Simulation summary

* gas-phase dissociation 1-C6H12 → nPr + allyl, parent molecule: 1-hexene, allyl: allyl radical: PBE0-D3(BJ)//ωB97X-D3(BJ) (remark: not checked against measurements) BDE at 0 K 2.96 eV
* reaction TiFCl(g) → TiF(g) + Cl(g): PBE0-D3(BJ)//ωB97X-D3(BJ) (remark: not checked against measurements) BDE at 0 K 4.89 eV
* gas-phase dissociation InH2(OiPr) → InH2 + OiPr: B2GP-PLYP-D3(BJ)//ωB97X-D3(BJ) (remark: not checked against measurements) BDE at 0 K 3.48 eV
* the gas-phase dissociation ZnEt(OMe) → Zn(OMe) + C2H5: ωB97M-V//ωB97X-D3(BJ) (remark: not checked against measurements) BDE at 0 K 2.96 eV
* the gas-phase dissociation Zr(vinyl)Cl3 → ZrCl3 + C2H3: ωB97M-V//ωB97X-D3(BJ) (remark: not checked against measurements) BDE at 0 K 3.39 eV
* cleavage of the FeF(CO)–CO bond in gas-phase FeF(CO)2: ωB97M-V//ωB97X-D3(BJ) (remark: not checked against measurements; a ground state's spin is unsure) BDE at 0 K 0.74 eV
* gas-phase dissociation Ge(OEt) → Ge + OEt: PBE0-D3(BJ)//ωB97X-D3(BJ) (remark: not checked against measurements; an atom's spin-orbit lowering may be too small; a structure keeps a stray imaginary mode) BDE at 0 K 3.53 eV
* reaction PH2F(g) → PH2(g) + F(g): B2GP-PLYP-D3(BJ)//ωB97X-D3(BJ) (remark: not checked against measurements) BDE at 0 K 4.66 eV
* cleavage of the CH2FCF2–CHF2 bond in gas-phase CHF2CF2CH2F, parent molecule: 1,1,2,2,3-pentafluoropropane: r²SCAN-D4//ωB97X-D3(BJ) (remark: not checked against measurements) BDE at 0 K 3.57 eV
* gas-phase dissociation BH2Ph → BH2 + Ph: CCSD(T)//ωB97X-D3(BJ) (remark: not checked against measurements) BDE at 0 K 5.13 eV
* gas-phase dissociation BCl2(dmp) → BCl(dmp) + Cl, dmp: 3-dimethylaminopropyl: r²SCAN-D4//ωB97X-D3(BJ) (remark: not checked against measurements) BDE at 0 K 4.88 eV
* gas-phase dissociation SnCl(OMe) → Sn(OMe) + Cl: CCSD(T)//ωB97X-D3(BJ) (remark: not checked against measurements) BDE at 0 K 4.16 eV